DFT results

(Nd, Al) co-substituted perovskite CaTiO₃ (6 Nd on Ca sites and 6 Al on Ti sites per 8 formula units), single quasirandom supercell, fully relaxed at zero pressure, Pm phase, pseudocubic lattice parameters a ≤ b ≤ c by PBEsol (remark: the same calculation in r2SCAN+rVV10 missed its lab check) -> soft-mode frequency along a 186 cm-1, soft-mode frequency along b 169 cm-1, soft-mode frequency along c 169 cm-1, soft-mode share of the ionic permittivity along a 0.73, soft-mode share of the ionic permittivity along b 0.11, soft-mode share of the ionic permittivity along c 0.11
rock-salt MgO with 1 B for Mg and 1 Li for Mg in 16 formula units, lowest arrangement found, stress-free, space group Cm, pseudocubic axes a ≤ b ≤ c by r²SCAN+rVV10 (remark: this method missed its lab check) -> soft-mode frequency along a 448 cm-1, soft-mode frequency along b 448 cm-1, soft-mode frequency along c 399 cm-1, soft-mode share of the ionic permittivity along a 0.12, soft-mode share of the ionic permittivity along b 0.12, soft-mode share of the ionic permittivity along c 0.15
perovskite BaTiO3 with 1 Bi for Ba and 1 Na for Ba in 8 formula units, lowest arrangement found, stress-free, space group Cm, pseudocubic axes a ≤ b ≤ c by r²SCAN+rVV10 (remark: this method missed its lab check; functionals give different space groups; the cell is polar, so this may be a frozen ferroelectric's response; its force constants are noisier than usual) -> soft-mode frequency along a 47 cm-1, soft-mode frequency along b 47 cm-1, soft-mode frequency along c 176 cm-1, soft-mode share of the ionic permittivity along a 0.52, soft-mode share of the ionic permittivity along b 0.52, soft-mode share of the ionic permittivity along c 0.27
SrHfO₃ perovskite with 2 Bi on Sr sites and 1 strontium vacancy per 8 f.u., lowest in energy of the configurations tested, no applied stress, space group Pm, referred to pseudocubic axes a ≤ b ≤ c by LDA (remark: the same calculation in r2SCAN+rVV10 missed its lab check; the cell is polar, so this may be a frozen ferroelectric's response) -> soft-mode frequency along a 61 cm-1, soft-mode frequency along b 197 cm-1, soft-mode frequency along c 57 cm-1, soft-mode share of the ionic permittivity along a 0.13, soft-mode share of the ionic permittivity along b 0.14, soft-mode share of the ionic permittivity along c 0.18
perovskite BaZrO3 with 1 C for Zr in 8 formula units, stress-free, space group R3m, pseudocubic axes a ≤ b ≤ c by r²SCAN+rVV10 (remark: this method missed its lab check; the cell is polar, so this may be a frozen ferroelectric's response; its symmetry isn't settled) -> soft-mode frequency along a 19 cm-1, soft-mode frequency along b 19 cm-1, soft-mode frequency along c 19 cm-1, soft-mode share of the ionic permittivity along a 0.41, soft-mode share of the ionic permittivity along b 0.41, soft-mode share of the ionic permittivity along c 0.41
perovskite-type SrZrO₃ in which tin replaces 6 of the zirconium atoms in 8 formula units, single SQS, zero stress, space group P21/m, pseudocubic axes a ≤ b ≤ c by r²SCAN+rVV10 (remark: this method missed its lab check) -> soft-mode frequency along a 147 cm-1, soft-mode frequency along b 147 cm-1, soft-mode frequency along c 124 cm-1, soft-mode share of the ionic permittivity along a 0.20, soft-mode share of the ionic permittivity along b 0.14, soft-mode share of the ionic permittivity along c 0.10
W-substituted BaTiO₃ perovskite (1 W replacing Ti, 1 Ba vacancy, 8-f.u. cell), most stable configuration found, fully relaxed, R3m symmetry, pseudocubic a ≤ b ≤ c by r²SCAN+rVV10 (remark: this method missed its lab check; the cell is polar, so this may be a frozen ferroelectric's response) -> soft-mode frequency along a 60 cm-1, soft-mode frequency along b 60 cm-1, soft-mode frequency along c 60 cm-1, soft-mode share of the ionic permittivity along a 0.22, soft-mode share of the ionic permittivity along b 0.22, soft-mode share of the ionic permittivity along c 0.22
Ruddlesden-Popper Ba4Zr3O10, (001) film at 0% biaxial strain, space group Cmce, the ideal Ruddlesden-Popper cell's axes a ≤ b by PBEsol (remark: the same calculation in r2SCAN+rVV10 missed its lab check; its symmetry isn't settled; r2SCAN+rVV10 missed a lab check of how strain shifts anatase's soft mode) -> soft-mode frequency along a 95 cm-1, soft-mode frequency along b 95 cm-1, soft-mode frequency along c 126 cm-1, soft-mode share of the ionic permittivity along a 0.37, soft-mode share of the ionic permittivity along b 0.37, soft-mode share of the ionic permittivity along c 0.46